Calculated properties

We ran optB88-vdW//rev-vdW-DF2 on the reaction N2H4* → 2 NH2* on Rh(111) precovered with 1.9 (EtCp) per nm² (1.57 nm² cell) (remark: the same calculation in rev-vdW-DF2 missed its lab check on clean surfaces' barriers) and found that its barrier height from the adsorbed reactant to the transition state is 0.42 eV and its Ea of the reverse step, with the products adsorbed apart as the reference is 1.66 eV. When oxygen-vacancy–fluorine complex near the interface of an amorphous Al₂O₃ film on amorphous SiO₂ (0.5 Å into the amorphous Al2O3 from interface 2) is calculated with r²SCAN (remark: one site in one model; a metastable level in HSE06; the same calculation in HSE06 missed its lab check), the thermodynamic transition level ε(+1/0) relative to the valence band maximum of amorphous Al₂O₃ is 4.32 eV and the thermodynamic transition level ε(0/-1) relative to the valence band maximum of amorphous Al₂O₃ is 3.26 eV. When the aqueous reaction CH3C(O)OOH + H16GeOSi9 (SMILES [OH][Ge]12[SiH2][SiH]3[SiH2][SiH]([SiH2][SiH]([SiH2]3)[SiH2]1)[SiH2]2) → CH3COOH + H16GeO2Si9 (SMILES [OH][Ge]12[O][SiH2][SiH]3[SiH2][SiH]([SiH2][SiH]([SiH2]3)[SiH2]1)[SiH2]2) (undissociated molecules at 1 mol/L in pure water, no explicit solvent) is calculated with LC-ωPBE-D3(BJ)/SMD//B3LYP-D4 (remark: checked against only a few measurements), the ΔG_rxn at 25 °C is -418.6 kJ mol⁻¹. When an isolated Mn atom adsorbed at the B-type ledge of Ir(111) (triangular microfacet geometry) is calculated with transition-state theory on RPBE with r2SCAN+rVV10's prefactor (remark: the same calculation in r2SCAN+rVV10 missed its lab check on barriers), the rate constant k(25 °C) per path for descent of the step by hopping is 980000 s⁻¹, the rate constant k(100 °C) per path for descent of the step by hopping is 1.9e+07 s⁻¹, the rate constant k(250 °C) per path for descent of the step by hopping is 5.6e+08 s⁻¹ and the rate constant k(400 °C) per path for descent of the step by hopping is 3.7e+09 s⁻¹. We ran HSE06 on r2SCAN geometries on a Zn atom (neighbours O at 1.89 and 1.97 Å; H at 1.58 Å; nearest metal Zn at 3.16 Å; 1.58 Å from the defect) at an O vacancy with one H 2.4 Å away (charge 0; as H on metal; the missing O was bonded to 1 Ga and 3 Zn; the metals nearest to the vacant site are Ga at 1.7 Å, Zn at 2.1 Å, Zn at 2.1 Å, Zn at 2.5 Å and Ga at 3.2 Å) in amorphous Ga-Zn oxide (Ga:Zn = 1:5) (remark: not checked against measurements; a learned potential made the glass; the isotropic part lacks core polarization; this form is never the stable one in HSE06) and found that its ⁶⁷Zn isotropic hyperfine parameter A_iso is -7.9 MHz, its ⁶⁷Zn HFC tensor principal value of least magnitude is -1.6 MHz, its principal ⁶⁷Zn HFCC (middle in magnitude) is -10.6 MHz and its ⁶⁷Zn hyperfine principal value (largest in magnitude) is -11.6 MHz. We ran ωB97M-V/SMD//B3LYP-D4 with 12 explicit outer waters on [Fe(C₃H₂O₄)₂(H₂O)₂]²⁻(aq) (octahedral, quintet, ligand bound by 4 carboxyl O; ligand, in any protonation state: malonate) and found that its total IAO charge of the explicit outer hydration shell is -0.40 e. When the band of the Si-O stretch of OH bonded to Si (mixed with the motion of the slab's own bonds; the higher in wavenumber of 2 such; 2 modes per cell) at the reacting site after the step O-Hf(C5H5)(OH)2* + H2O → O-Hf(OH)3* + CpH (earlier: HfCp(NMe2)3 binds at O-H and loses NMe2 as HNMe2, then H2O replaces the grafted group's NMe2 with OH, releasing HNMe2 (twice)) on α-cristobalite SiO2(101) with 4.9 single silanols per nm² (1.6 nm² cell) is calculated with GGA-PBEsol (remark: the product may have lower forms), the average length of the stretching bonds is 1.627 Å. When a C atom (in C9H24N3Zr; bonded to 3 H and C; one of 3 alike) of the adsorbed product of the step O-H* + Zr(NEtMe)4 → O-Zr(NEtMe)3* + HNEtMe on hydroxylated monoclinic ZrO₂(001) surface (7.5 bridging OH/nm²) (coverage 0.93 per nm²) is calculated with r2SCAN ΔSCF on r2SCAN+rVV10 geometries (remark: its lab check passed, but had no case like this; the product may have lower forms), the C 1s binding energy (referenced to the vacuum level of the adsorbate-free surface, calibrated to one measured line) is 289.62 eV. When Al on Ga's site next to interstitial F in wurtzite GaN [P63mc] (charge 0, spin 1/2, about Cs symmetry, nucleus: Ga with 4 N at 1.96 to 1.97 Å, 2.56 Å from the atom with the most spin) is calculated with r2SCAN on HSE06 geometries (remark: this charge is never the stable one; the isotropic part lacks core polarization; in a test radical the isotropic part was over 25% off the all-electron value), the isotropic hyperfine parameter a(⁶⁹Ga) is -55.6 MHz and the axial hyperfine coupling constant b of ⁶⁹Ga (with A∥ = a + 2b) is 1.35 MHz. We ran GGA-PBEsol on ZrB2 [P6/mmm] (AlB2-type structure, in tension along [2-1-10], other stresses relaxed) (remark: past the first instability in r2SCAN) and found that its true stress at 27.5% tensile strain is 63.0 GPa, its true stress at 30% tensile strain is 62.6 GPa and its true stress at 32.5% tensile strain is 61.6 GPa. When the reactant complex of the gas-phase silylation Hf(N(CH3)2)3Cp + SiH4 → Hf(N(CH3)2)2(SiH3)Cp + HN(CH3)2 (singlet) is calculated with PBE0-D3(BJ)//ωB97X-D3(BJ) (remark: not checked against measurements), the enthalpy relative to the separated reactants at 298 K is -5.7 kJ mol⁻¹. When an Agᵢ center in Nb₄N₃ [I4/mmm] is calculated with optB86b-vdW on r2SCAN geometries (remark: not checked against measurements), the heat of solution of Ag from bulk silver is 5.56 eV. We ran binary-encounter-Bethe (BEB) theory on G0W0 levels//ωB97X-D3(BJ) on gaseous GaH3(PMe3) (name: trihydrido(trimethylphosphine)gallium) (remark: this method missed its lab check) and found that its maximum total EI cross section is 17.7 Å². We ran ωB97M-V/SMD//B3LYP-D4 with no outer waters on aqueous [Sr(C2H7O7P2)(H2O)7]⁺ (capped square antiprismatic, singlet, ligand bound by 2 phosphoryl O, protonated at alcohol O and phosphoryl O ×3; ligand, in any protonation state: 1-hydroxyethane-1,1-diphosphonate) and found that its Sr IAO atomic charge is 1.77 e, its ligand IAO charge, 1-hydroxyethane-1,1-diphosphonate is -0.80 e, its mean net charge per inner-sphere water molecule in the intrinsic atomic orbital basis is 0.00 e and its intrinsic atomic orbital (IAO) charge of the most positive hydrogen is 0.448 e. We ran ωB97M-V/SMD//B3LYP-D4 with 12 explicit outer waters on aqueous [Mg(C3H3O4)(H2O)4]⁺ (octahedral, singlet, ligand bound by 2 carboxyl O, protonated at carboxyl O; ligand, in any protonation state: malonate) and found that its total IAO charge of the explicit outer hydration shell is 0.39 e. When the elementary step Si₃H₈(ads) + Br(ads) → SiH₃SiH₂SiH₂(ads) + HBr(ads) on tetragonal WSi₂(112) (Si termination) precovered with 6.4 Br nm⁻² (1.24 nm² cell) is calculated with harmonic transition-state theory on optB88-vdW//rev-vdW-DF2 (remark: the same calculation in rev-vdW-DF2 missed its lab check on clean surfaces' barriers; the surface itself rearranges; the layer rearranges into a lower form than its reference; the layer has a lower arrangement that the search missed; the barrier may be too high, as the path starts above the reactants' lowest state; the layer rearranges into a higher form than its reference, and a lower one may exist), the log₁₀(k_−1/s⁻¹), reverse step, per site with θ = 1 for each reacting adsorbate, T = 300 °C is 5.3.